[HSE06] Sr2Mg2ZnHg3Si4 (P1): computed energy band gap = 0.00 eV
[HSE06] Al2Hg2FeMn3 (Fmmm), on the lattice of Mn3FeZn2Al2: computed energy band gap = 0.00 eV